Al(111)/LaGaO$_3$(120) (orthorhombic perovskite structure)
functional: r²SCAN+rVV10
remark: this method failed its lab check
work of separation: 1.17 J/m²
work of adhesion (at most twice the metal's surface energy): 1.17 J/m²
contact angle: 82 degrees

CuS$_2$(100) on top of RbAlF$_4$(001)
functional: r²SCAN+rVV10
remark: this method failed a lab check: work of separation
work of separation: 0.14 J/m²